First-principles data

| crystal | space group | system | functional | difference between the highest and lowest linear thermal expansion coefficients along the crystallographic axes over 300–1200 K, from molecular dynamics with a DFT-corrected machine-learning potential [10⁻⁶/K] | absolute value of the average linear CTE (300–1200 K) [10⁻⁶/K] |
|---|---|---|---|---|---|
| hafnon (hafnium silicate) | - | temperature: 1200 | PET-MAD corrected by r2SCAN | 3.2 | 5.3 |
| tantalum borate | I4_1/amd | temperature: 1200 | PET-MAD corrected by r2SCAN | 1.2 | 6.3 |